Computed values

When monoclinic ordered PbGe0.25Sn0.75 (space group P2) is calculated with r²SCAN, the heat of formation is 0.14 eV per atom.

When Zr4PdPt3Ge4 (space group P-43m) is calculated with PET-MAD-S 1.6 (machine-learned potential), the heat of formation is -1.02 eV per atom.

We ran WC on rhombohedral Hf2V3Pt (space group R-3m) (remark: doubtful: it includes the strain energy of another functional's geometry) and found that its heat of formation is -0.46 eV per atom.

We ran PET-OMAD-S (machine-learned potential) on orthorhombic Ti2VAu (space group Ama2) and found that its heat of formation is -0.30 eV per atom.

When Li2Tl2STe3 (space group C2) is calculated with r²SCAN, the heat of formation is -0.60 eV per atom.

When cubic Zr4N (space group Pm-3m) is calculated with r²SCAN, the heat of formation is -0.80 eV per atom.

We ran r²SCAN on trigonal HgZn5S5Se (space group P3m1) and found that its heat of formation is -0.82 eV per atom.

When ScWB2 (space group Amm2) is calculated with HSE06 (remark: doubtful: it includes the strain energy of another functional's geometry), the heat of formation is -0.59 eV per atom.

When In2GeBi2 (space group C2/m) is calculated with r²SCAN (remark: doubtful), the heat of formation is 0.19 eV per atom.

When trigonal Sc3InAl2N6 (space group P-3m1) is calculated with r²SCAN, the heat of formation is -1.49 eV per atom.

When cubic CoMgSb (space group F-43m) is calculated with MS1, the heat of formation is -0.16 eV per atom.

When orthorhombic Cs2ZnCl3F2 (space group Amm2) is calculated with r²SCAN+SOC, the heat of formation is -1.97 eV per atom.